First-principles data

Q: What does r²SCAN give for carbon interstitial migration in TiB2 (P6/mmm) (highest TS for 3D diffusion, C coordination: 2 B, off-lattice host B)?
A: The shortest C-B distance is 1.38 Å, the distance of C from the nearest ideal B site (a vacated one) is 0.74 Å and the length of C's hop is 1.10 Å.